Calculated properties

r²SCAN+rVV10 predicts that a free-standing (111) film of 3 cation layers cut from polar orthorhombic (Pca21) HfO2 (polar axis c, with 4 H2O taken up on each face and 1 × (H⁺ taken off on the positive face and H⁺ added on the negative face) per 45 Å² cell) (remark: not checked against measurements) has a polar displacement ratio u_mid/u_bulk (mid-film component along u_bulk) of 101 %, a mid-film cation–anion polar displacement (in-plane magnitude) of 0.225 Å and a cation off-centering with respect to the anion sublattice in the middle of the film, toward the positive face of 0.183 Å. r²SCAN+rVV10 predicts that a free-standing (111) slab of polar orthorhombic (Pca21) ZrO2 with 5 cation layers (polar axis c, at +3% biaxial strain, bare) (remark: not checked against measurements) has a polar displacement ratio u_mid/u_bulk (mid-film component along u_bulk) of 67 %, a mid-film cation–anion polar displacement (in-plane magnitude) of 0.165 Å and a cation off-centering with respect to the anion sublattice in the middle of the film, toward the positive face of 0.040 Å. r²SCAN+rVV10 predicts that a free-standing (0001) film of 6 cation layers cut from wurtzite (P63mc) ZnO (2×2 cell, with 2 × (NH2⁻ added on the positive face and H⁺ added on the negative face) per 36 Å² cell) (remark: not checked against measurements) has a polar displacement ratio u_mid/u_bulk (mid-film component along u_bulk) of 103 %, a mid-film cation–anion polar displacement (in-plane magnitude) of 0.004 Å and a cation off-centering with respect to the anion sublattice in the middle of the film, toward the positive face of 0.640 Å. r²SCAN+rVV10 predicts that a free-standing (101) slab of polar orthorhombic (Pca21) Hf0.5Zr0.5O2 with 8 cation layers (polar axis c, Hf and Zr in alternate planes, with 1 H2O taken up on each face and 1 × (H⁺ taken off on the positive face and H⁺ added on the negative face) per 37 Å² cell) (remark: not checked against measurements) has a polar displacement ratio u_mid/u_bulk (mid-film component along u_bulk) of 112 %, a mid-film cation–anion polar displacement (in-plane magnitude) of 0.228 Å and a cation off-centering with respect to the anion sublattice in the middle of the film, toward the positive face of 0.229 Å.